Calculated properties

crystal, symmetry, system, theory, result
(001) post-perovskite MgGeO3 surface, "Cmcm, orthorhombic", "top layer half a layer of MgO, then O", DFT (r2SCAN), occupied surface-state energy relative to the VBM 1.44 eV; isotropic part of the surface stress tensor (positive for tension) -6.1 N/m
BiSb3Te6, "Cm, monoclinic", -, r2SCAN+rVV10, volume per atom 33.4 Å³ per atom
stannite-type Cu2CdSnS4, -, "neutral vacancy on the cadmium sublattice (V_Cd), Cd-rich regime", DFT (r2SCAN), unrelaxed defect formation energy 2.34 eV; change in total magnetization 0.0 μB
LiRuCl2F4, "P-421m, tetragonal", -, r2SCAN+rVV10, volume per atom 14.8 Å³ per atom